Calculated properties

We ran r2SCAN+rVV10 on CuAg4Al8 in I4mm and found that its current spin polarization (I_maj − I_min)/(I_maj + I_min) is 0.0 %, its root mean square Fermi velocity is 9.25 10⁵ m/s, its minimum plasma frequency over all directions is 4.44 eV, its resistivity–mean free path product is 11.1 10⁻¹⁶ Ω m², its resistivity–mean free path product along the most favorable axis is 8.9 10⁻¹⁶ Ω m² and its worst-axis ρλ product is 21.8 10⁻¹⁶ Ω m². We ran r2SCAN+rVV10 on orthorhombic BiBa₂Sb₂ in Immm, #71 and found that its current spin polarization (I_maj − I_min)/(I_maj + I_min) is 0.0 %. We ran r2SCAN+rVV10 on Au3Cd5 in I4/mcm and found that its current spin polarization (I_maj − I_min)/(I_maj + I_min) is 0.0 %, its root mean square Fermi velocity is 11.91 10⁵ m/s, its minimum plasma frequency over all directions is 5.13 eV, its resistivity–mean free path product is 23.5 10⁻¹⁶ Ω m², its resistivity–mean free path product along the most favorable axis is 21.9 10⁻¹⁶ Ω m² and its worst-axis ρλ product is 24.4 10⁻¹⁶ Ω m². When rhombohedral Ta₂TlS₄ in R-3m, #166 is calculated with r2SCAN+rVV10, the current spin polarization (I_maj − I_min)/(I_maj + I_min) is 0.0 %, the root mean square Fermi velocity is 4.27 10⁵ m/s, the minimum plasma frequency over all directions is 0.62 eV, the resistivity–mean free path product is 19.7 10⁻¹⁶ Ω m², the resistivity–mean free path product along the most favorable axis is 13.3 10⁻¹⁶ Ω m² and the worst-axis ρλ product is 448.7 10⁻¹⁶ Ω m². When orthorhombic Ti₂Zr₈Sb₇ in Pnnm, #58 is calculated with DFT-r2SCAN, the current spin polarization (I_maj − I_min)/(I_maj + I_min) is 0.0 %, the minimum plasma frequency over all directions is 1.69 eV, the ħω_p (largest principal component) is 1.87 eV, the resistivity–mean free path product is 36.0 10⁻¹⁶ Ω m², the resistivity–mean free path product along the most favorable axis is 34.5 10⁻¹⁶ Ω m² and the worst-axis ρλ product is 38.5 10⁻¹⁶ Ω m². We ran DFT-r2SCAN on tetragonal Co₂CaSi₂ in I4/mmm, #139 and found that its current spin polarization (I_maj − I_min)/(I_maj + I_min) is 0.0 %. When tetragonal Pd₂Th₂Se in I4/mmm, #139 is calculated with r2SCAN+rVV10, the current spin polarization (I_maj − I_min)/(I_maj + I_min) is 0.0 %, the root mean square Fermi velocity is 5.66 10⁵ m/s, the minimum plasma frequency over all directions is 0.89 eV, the resistivity–mean free path product is 21.8 10⁻¹⁶ Ω m², the resistivity–mean free path product along the most favorable axis is 15.0 10⁻¹⁶ Ω m² and the worst-axis ρλ product is 231.3 10⁻¹⁶ Ω m². When orthorhombic OsSr₂N₃ in Immm, #71 is calculated with DFT-r2SCAN, the current spin polarization (I_maj − I_min)/(I_maj + I_min) is 0.0 %, the minimum plasma frequency over all directions is 0.16 eV, the largest r2SCAN plasma frequency ω_p over all directions is 5.49 eV, the resistivity–mean free path product is 47.3 10⁻¹⁶ Ω m², the resistivity–mean free path product along the most favorable axis is 16.2 10⁻¹⁶ Ω m² and the root mean square Fermi velocity is 9.90 10⁵ m/s. When Zr2CS MAX phase in P63/mmc is calculated with DFT-r2SCAN, the current spin polarization (I_maj − I_min)/(I_maj + I_min) is 0.0 %. We ran r2SCAN+rVV10 on tetragonal Bi₄Pd₂Cs in P4/mmm, #123 and found that its current spin polarization (I_maj − I_min)/(I_maj + I_min) is 0.0 %, its root mean square Fermi velocity is 5.85 10⁵ m/s, its minimum plasma frequency over all directions is 1.50 eV, its resistivity–mean free path product is 18.4 10⁻¹⁶ Ω m², its resistivity–mean free path product along the most favorable axis is 13.1 10⁻¹⁶ Ω m² and its worst-axis ρλ product is 94.5 10⁻¹⁶ Ω m². When hexagonal ZrKSe₂ in P6₃/mmc, #194 is calculated with r2SCAN+rVV10, the current spin polarization (I_maj − I_min)/(I_maj + I_min) is -2 %, the root mean square Fermi velocity is 4.06 10⁵ m/s, the minimum plasma frequency over all directions is 0.28 eV, the resistivity–mean free path product is 39.0 10⁻¹⁶ Ω m², the resistivity–mean free path product along the most favorable axis is 26.3 10⁻¹⁶ Ω m² and the ħω_p (largest principal component) is 2.99 eV. We ran DFT-r2SCAN on Y4ScGaGe2 in Cmcm and found that its current spin polarization (I_maj − I_min)/(I_maj + I_min) is 0.0 %, its minimum plasma frequency over all directions is 0.93 eV, its ħω_p (largest principal component) is 1.05 eV, its resistivity–mean free path product is 78.4 10⁻¹⁶ Ω m², its resistivity–mean free path product along the most favorable axis is 70.0 10⁻¹⁶ Ω m² and its worst-axis ρλ product is 91.9 10⁻¹⁶ Ω m². When tetragonal CoYC in P4₂/mmc, #131 is calculated with r2SCAN+rVV10, the current spin polarization (I_maj − I_min)/(I_maj + I_min) is 0.0 %, the root mean square Fermi velocity is 2.46 10⁵ m/s, the minimum plasma frequency over all directions is 2.05 eV, the resistivity–mean free path product is 25.8 10⁻¹⁶ Ω m², the resistivity–mean free path product along the most favorable axis is 22.7 10⁻¹⁶ Ω m² and the worst-axis ρλ product is 27.7 10⁻¹⁶ Ω m². When PaWBeB in P212121 is calculated with DFT-r2SCAN, the current spin polarization (I_maj − I_min)/(I_maj + I_min) is 0.0 %, the minimum plasma frequency over all directions is 1.94 eV, the ħω_p (largest principal component) is 2.08 eV, the resistivity–mean free path product is 23.6 10⁻¹⁶ Ω m², the resistivity–mean free path product along the most favorable axis is 22.1 10⁻¹⁶ Ω m² and the worst-axis ρλ product is 25.1 10⁻¹⁶ Ω m². When L12 Rh₃Ti is calculated with DFT-r2SCAN, the current spin polarization (I_maj − I_min)/(I_maj + I_min) is 0.0 %, the minimum plasma frequency over all directions is 6.08 eV, the ħω_p (largest principal component) is 6.08 eV, the resistivity–mean free path product is 7.1 10⁻¹⁶ Ω m², the resistivity–mean free path product along the most favorable axis is 7.1 10⁻¹⁶ Ω m² and the worst-axis ρλ product is 7.1 10⁻¹⁶ Ω m². When orthorhombic Ta₃CsTe₃ in Immm, #71 is calculated with r2SCAN+rVV10, the current spin polarization (I_maj − I_min)/(I_maj + I_min) is 0.0 %, the root mean square Fermi velocity is 9.81 10⁵ m/s, the minimum plasma frequency over all directions is 0.09 eV, the resistivity–mean free path product is 46.7 10⁻¹⁶ Ω m², the resistivity–mean free path product along the most favorable axis is 29.5 10⁻¹⁶ Ω m² and the ω_p,max is 4.11 eV. When tetragonal AuPt₂La₄ in I-42d, #122 is calculated with DFT-PBEsol, the current spin polarization (I_maj − I_min)/(I_maj + I_min) is 0.0 %. We ran DFT-r2SCAN on Ta2CAs in P63/mmc and found that its current spin polarization (I_maj − I_min)/(I_maj + I_min) is 0.0 %. When rhombohedral NbTiO₂ in R-3m, #166 is calculated with DFT-r2SCAN, the current spin polarization (I_maj − I_min)/(I_maj + I_min) is -15 %, the minimum plasma frequency over all directions is 2.96 eV, the ħω_p (largest principal component) is 3.41 eV, the resistivity–mean free path product is 17.4 10⁻¹⁶ Ω m², the resistivity–mean free path product along the most favorable axis is 14.6 10⁻¹⁶ Ω m² and the worst-axis ρλ product is 19.3 10⁻¹⁶ Ω m². When WMnP2 in P-3m1 is calculated with DFT-r2SCAN, the current spin polarization (I_maj − I_min)/(I_maj + I_min) is 0.0 %, the minimum plasma frequency over all directions is 3.46 eV, the ħω_p (largest principal component) is 3.84 eV, the resistivity–mean free path product is 17.1 10⁻¹⁶ Ω m², the resistivity–mean free path product along the most favorable axis is 16.9 10⁻¹⁶ Ω m² and the worst-axis ρλ product is 17.6 10⁻¹⁶ Ω m². When orthorhombic ReScGe₂ in Pbam, #55 is calculated with DFT-r2SCAN, the current spin polarization (I_maj − I_min)/(I_maj + I_min) is 0.0 %. When tetragonal Ga₃ReZr₄ in I4/mcm, #140 is calculated with DFT-PBE, the current spin polarization (I_maj − I_min)/(I_maj + I_min) is 0.0 %. When MnPdAs2 in P-3m1 is calculated with DFT-r2SCAN, the current spin polarization (I_maj − I_min)/(I_maj + I_min) is 0.0 %, the minimum plasma frequency over all directions is 4.42 eV, the ħω_p (largest principal component) is 4.69 eV, the resistivity–mean free path product is 13.8 10⁻¹⁶ Ω m², the resistivity–mean free path product along the most favorable axis is 13.2 10⁻¹⁶ Ω m² and the worst-axis ρλ product is 15.4 10⁻¹⁶ Ω m². When hexagonal Ga₄ZnCa in P-6m2, #187 is calculated with DFT-PBE, the current spin polarization (I_maj − I_min)/(I_maj + I_min) is 0.0 %. When cubic CdPtSc₂ in Fm-3m, #225 is calculated with DFT-r2SCAN, the current spin polarization (I_maj − I_min)/(I_maj + I_min) is 0.0 %, the minimum plasma frequency over all directions is 4.54 eV, the ħω_p (largest principal component) is 4.54 eV, the resistivity–mean free path product is 13.1 10⁻¹⁶ Ω m², the resistivity–mean free path product along the most favorable axis is 13.1 10⁻¹⁶ Ω m² and the worst-axis ρλ product is 13.1 10⁻¹⁶ Ω m². When monoclinic Pd₅B₂ in C2/c, #15 is calculated with DFT-r2SCAN, the current spin polarization (I_maj − I_min)/(I_maj + I_min) is 0.0 %, the minimum plasma frequency over all directions is 3.80 eV, the ħω_p (largest principal component) is 4.41 eV, the resistivity–mean free path product is 15.5 10⁻¹⁶ Ω m², the resistivity–mean free path product along the most favorable axis is 14.2 10⁻¹⁶ Ω m² and the worst-axis ρλ product is 18.9 10⁻¹⁶ Ω m². When cubic Cd₂La₃C in P4₁32, #213 is calculated with DFT-r2SCAN, the current spin polarization (I_maj − I_min)/(I_maj + I_min) is 0.0 %, the minimum plasma frequency over all directions is 1.96 eV, the ħω_p (largest principal component) is 1.96 eV, the resistivity–mean free path product is 32.2 10⁻¹⁶ Ω m², the resistivity–mean free path product along the most favorable axis is 32.2 10⁻¹⁶ Ω m² and the worst-axis ρλ product is 32.2 10⁻¹⁶ Ω m². When Y3Ni4Ga7 in Immm is calculated with DFT-r2SCAN, the current spin polarization (I_maj − I_min)/(I_maj + I_min) is 0.0 %, the minimum plasma frequency over all directions is 2.66 eV, the ħω_p (largest principal component) is 4.93 eV, the resistivity–mean free path product is 14.8 10⁻¹⁶ Ω m², the resistivity–mean free path product along the most favorable axis is 9.8 10⁻¹⁶ Ω m² and the worst-axis ρλ product is 28.6 10⁻¹⁶ Ω m². We ran DFT-r2SCAN on orthorhombic Cu₃BaTeS₂ in Ama2, #40 and found that its current spin polarization (I_maj − I_min)/(I_maj + I_min) is 0.0 %, its minimum plasma frequency over all directions is 1.25 eV, its ħω_p (largest principal component) is 3.44 eV, its resistivity–mean free path product is 35.9 10⁻¹⁶ Ω m², its resistivity–mean free path product along the most favorable axis is 19.1 10⁻¹⁶ Ω m² and its worst-axis ρλ product is 81.8 10⁻¹⁶ Ω m². We ran r2SCAN+rVV10 on orthorhombic PtK₂RbGe₄ in Pmmn, #59 and found that its current spin polarization (I_maj − I_min)/(I_maj + I_min) is 0.0 %, its root mean square Fermi velocity is 7.22 10⁵ m/s, its minimum plasma frequency over all directions is 0.30 eV, its resistivity–mean free path product is 38.1 10⁻¹⁶ Ω m², its resistivity–mean free path product along the most favorable axis is 13.9 10⁻¹⁶ Ω m² and its ω_p,max is 5.23 eV. When cubic AlGaPt in F-43m, #216 is calculated with DFT-r2SCAN, the current spin polarization (I_maj − I_min)/(I_maj + I_min) is 0.0 %. We ran r2SCAN+rVV10 on BaSr2Ge2N2 in P21/m and found that its current spin polarization (I_maj − I_min)/(I_maj + I_min) is 0.0 %, its root mean square Fermi velocity is 4.94 10⁵ m/s, its minimum plasma frequency over all directions is 0.36 eV, its resistivity–mean free path product is 52.6 10⁻¹⁶ Ω m², its resistivity–mean free path product along the most favorable axis is 18.2 10⁻¹⁶ Ω m² and its ω_p,max is 3.65 eV.